Calculated properties

With RPBE//rev-vdW-DF2, we obtain for COH(ads) on NiAl(100) with Al termination (remark: the same calculation in rev-vdW-DF2 missed its lab check; some starts fell apart, so it may be short-lived) an E$_f$ [CH$_4$(g)/H$_2$O(g)/H$_2$(g) reference] of 2.13 eV.
Calculations on atomic H adsorbed on Ru(10-15) precovered with 11.8 H per nm² (1.69 nm² cell) with rev-vdW-DF2 (remark: this method missed its lab check on clean surfaces) yield a ΔE$_f$ (vs. H$_2$(g)) of -0.34 eV.